DFT results

Within rev-vdW-DF2 on r2SCAN+rVV10 geometries, lone Sr atom on a substrate-free h-BN monolayer having a divacancy (remark: the same calculation in r2SCAN+rVV10 missed its lab check) is found to have a maximum binding energy over all sites, relative to the free atom (positive = bound) of 6.05 eV, an energy at the top of the pass-through barrier, relative to the atom far from the sheet of -2.37 eV, an energy of the lowest-energy site referenced to the adatom on the pristine sheet of -5.82 eV and an energy at the through-sheet saddle point with respect to an adatom on the defect-free sheet of -2.14 eV.
Within scalar-relativistic r2SCAN, a single gas-phase pair of neutral K and Tc atoms (lowest-energy state found, with respect to the isolated atoms) (remark: not checked against measurements; r2SCAN's free Tc atom has a configuration that isn't the lowest in CCSD(T)) is found to have a pair interaction energy at an interatomic distance of 2.6 Å of -0.399 eV.
HfCl4 on the rutile SnO2(110) facet, hydroxylated with 4.7 terminal and 4.7 bridging OH per nm² (associative (non-dissociative) adsorption at 0.78 nm⁻²) was studied in r2SCAN+rVV10, where its E_def(surface) equals 1.64 eV, its molecular deformation energy on adsorption equals 1.83 eV, its adsorbate-surface interaction energy relative to the deformed fragments equals -5.38 eV, its nonlocal dispersion contribution to the adsorption energy equals -0.46 eV, its ZPE change on adsorption equals 0.02 eV and its highest normal-mode wavenumber of the adsorbate in the harmonic approximation equals 352 cm⁻¹.
Within r2SCAN on r2SCAN+rVV10 geometries, a surface Ru atom (bonded to 6 Al and 4 Ru, and to Zn of the adsorbate; level with the adsorbate-free surface's top heavy atom; one of 2 alike) beside reacted ZnEt2 (split into C2H5Zn (on Ru) and C2H5 (on Ru)) on bare RuAl(110) surface (adsorbed at a surface density of 1.00 × 10¹⁴ per cm²) (remark: other products may be lower) is found to have a ground-state QTAIM charge of Ru of -1.83 e, a Q_Bader of Ru (final state, incl. core-hole charge) of -1.66 e and an initial-state ΔBE(Ru 3d5/2) range across like atoms (max − min) of 0.12 eV.